| formula | functional | E$_{form}$ vs. the atom in crystalline Si [eV] | reaction energy ΔE for the diffusion step [eV] |
|---|---|---|---|
| As hopping along S(for O)-Si⁴⁺-O at a Si(111)/SiO2 interface, model D (around 27: Si-O-Si 148° and 131°) | PET-MAD (a learned potential) | 3.63 | 0.463 |
| Si hopping along C(for Si²⁺)-NH(for O)-Si⁴⁺ at a Si(001)/SiO2 interface, model A (across 19: Si-O-Si 144°) | PET-MAD (a learned potential) | 1.88 | 1.67 |